At the PBEsol level, ScCr2Si2 (space group I4/mmm) (on the lattice of SmCr2Si2) shows an avg. NN distance rNN of 2.524 Å and a mean bond length between the Sc site and its 16 nearest neighbours of 3.133 Å.
At the r²SCAN level, Fe2Cr3O12 (space group #14) (on the lattice of Fe2Se3O12) shows an avg. NN distance rNN of 1.673 Å and a mean bond length between the Cr site and its 4 nearest neighbours of 1.638 Å.
According to PBEsol, KPrS2 (space group #166) (-0.8% biaxial strain in the (0001) plane) (remark: doubtful: the cell may not be fully relaxed) has an avg. NN distance rNN of 2.899 Å, a minimum first-shell distance around S of 2.804 Å and a longest S bond length in the first coordination shell of 2.804 Å.
At the r²SCAN level, face-centered cubic Rh (+2% biaxial strain in the (110) plane, other dimensions held) shows an avg. NN distance rNN of 2.687 Å, a minimum first-shell distance around Rh of 2.687 Å and a longest Rh bond length in the first coordination shell of 2.740 Å.
According to r²SCAN, InB3P3As (space group #8) (+1% biaxial strain in the (001) plane, other dimensions held) has an avg. NN distance rNN of 2.084 Å, a minimum first-shell distance around In of 2.384 Å and a longest In bond length in the first coordination shell of 2.452 Å.
At the r2SCAN+D3(BJ) level, VO2 (space group #42) (on the lattice of TaO2) shows an avg. NN distance rNN of 2.019 Å and a mean bond length between the V site and its 6 nearest neighbours of 2.028 Å.
At the r2SCAN+rVV10 level, Na2OsCl6 (space group R-3) (-1.5% biaxial strain in the (0001) plane, other dimensions held) shows an avg. NN distance rNN of 2.428 Å, a minimum first-shell distance around Os of 2.341 Å and a longest Os bond length in the first coordination shell of 2.341 Å.
At the r²SCAN level, Ca2TaO3 (space group #12) (remark: doubtful: the cells may be in different spin or electronic states, so their differences needn't come from the stated change) shows an avg. NN distance rNN of 2.287 Å, a cell parameter a of 5.562 Å, a b lattice parameter of 10.28 Å, a c-axis length of 3.115 Å and a mean bond length between the Ta site and its 6 nearest neighbours of 2.284 Å.
At the r²SCAN level, ordered Mg0.6Hg0.4Se (space group #160) (on the lattice of Cd3Hg2Se5) shows an avg. NN distance rNN of 2.652 Å and a mean bond length between the Mg site and its 4 nearest neighbours of 2.642 Å.
At the r²SCAN level, ordered AuTe0.25Se0.25S1.5 (space group #1) (remark: doubtful: two programs disagree under PBEsol) shows an avg. NN distance rNN of 2.280 Å and a c-axis length of 8.029 Å.
At the r²SCAN level, YZnAl (space group #194) (on the lattice of YZnSn) shows an avg. NN distance rNN of 2.800 Å and a mean bond length between the Al site and its 3 nearest neighbours of 2.571 Å.
At the HSE06 level, Ba3SSe2 (space group #71) (+1.5% shear strain between [001] and [100]) shows an avg. NN distance rNN of 3.230 Å, a minimum first-shell distance around Se of 3.262 Å and a longest Se bond length in the first coordination shell of 3.346 Å.